First-principles data

Within GGA-PBEsol, AgSn₄ [I4/mmm] is found to have a bulk modulus B0 of 59 GPa.
Within r²SCAN, Ta2W2Al [I4/mmm] (on the lattice of Ta2W2Cu) (remark: without LO-TO splitting) is found to have a highest phonon wavenumber at q = 0 (without LO–TO splitting) of 339 1/cm.
In₄GaP₃Sb₂ [Imm2] was studied in GGA-PBEsol, where its enthalpy of formation equals -0.1 eV atom⁻¹.
Ga₂AlB₂N₅ [R3m] was studied in PET-OMat-S (machine-learned potential), where its bulk modulus B0 equals 219 GPa.
In₃GaAl₂N₆ [P3m1] (+1.2% biaxial strain in the (0001) plane) was studied in optPBE-vdW, where its theoretical Eg (direct) equals 0.454 eV.
AlLaAg₂ [R3̄m] was studied in GGA-PBEsol, where its volumetric mass density equals 7.203 g/cc, its average distance from each atom to its closest neighbor equals 2.825 Å, its length of lattice vector a equals 4.621 Å, its lattice constant c equals 14.27 Å and its Al-site bond length averaged over the 6 nearest neighbours equals 2.751 Å.
titanium digermanide [I4/mmm] was studied in GGA-PBEsol, where its enthalpy of formation equals -0.4 eV atom⁻¹.
Ti₄Te₃Se [C2] was studied in GGA-PBEsol, where its enthalpy of formation equals -0.8 eV atom⁻¹.